{"formula": "tetragonal strontium lanthanum silicide (SrLaSi4)", "sg": "I-4m2", "case": "(1 0 0) facet, 8.7 Å film", "xc": "r2SCAN", "vacuum work function [eV]": 3.31}
{"formula": "Y2CuGa intermetallic", "case": "film, in (110) orientation,, about 7 Å thick", "xc": "SOGGA", "vacuum work function [eV]": 3.63}
{"formula": "zirconium aluminum arsenide (Zr6AlAs2)", "case": "film, in (10-10) orientation,, about 13 Å thick (on the ordered crystal's own axes), with Hf for the outermost Zr", "xc": "r2SCAN", "vacuum work function [eV]": 3.68}
{"formula": "Nb4AlSiC2", "sg": "P-6m2", "case": "(11-20) surface, 6.3 Å film", "xc": "HISS", "vacuum work function [eV]": 3.79}
{"formula": "monoclinic lithium gold phosphide (LiAuP2)", "sg": "C2/m", "case": "(0 1 0) facet, 11.3 Å film", "xc": "HSEsol", "vacuum work function [eV]": 5.01}
{"formula": "tetragonal indium tin selenide (InSn3Se4)", "sg": "P4/mmm", "case": "(1 1 0) facet, 11.8 Å film", "xc": "HSE06", "remark": "doubtful", "vacuum work function [eV]": 4.05}
{"formula": "tetragonal Co3Ag2Cu2 intermetallic", "sg": "I4mm", "case": "(1 0 0) facet, 5.3 Å film", "xc": "PBEsol", "vacuum work function [eV]": 4.61}
{"formula": "AuAsTe", "sg": "Cm", "case": "(010) surface, 10.0 Å film", "xc": "LDA", "vacuum work function [eV]": 4.95}
{"formula": "hexagonal zirconium palladium antimonide (ZrPd2Sb)", "sg": "P63/mmc", "case": "(10-10) facet, 11.5 Å film", "xc": "HSE06", "vacuum work function [eV]": 3.79}
{"formula": "SrCaGa2", "sg": "Amm2", "case": "(010) surface, 6.2 Å film", "xc": "LDA", "vacuum work function [eV]": 2.11}
{"formula": "tetragonal La4AgIn intermetallic", "sg": "P4/mmm", "case": "(1 1 0) facet, 8.3 Å film", "xc": "HSE06", "vacuum work function [eV]": 3.02}
{"formula": "VCr4Al intermetallic", "case": "film, in (101) orientation,, about 8 Å thick, with Fe for the outermost Cr", "xc": "WC", "remark": "doubtful", "vacuum work function [eV]": 4.04}